DFT results

Task: estimate the r2SCAN result for Li migration by the interstitial mechanism in RuSi (Pm-3m).
Answer: Bader atomic charge of lithium in the transition-state configuration 0.73 e, transition-state lithium magnetic moment 0 μ_B, defect relaxation volume in the saddle-point configuration 14.1 Å^3, shortest Li–Si separation in the transition-state geometry 1.97 angstrom and shortest Li–Ru separation in the transition-state geometry 2.18 angstrom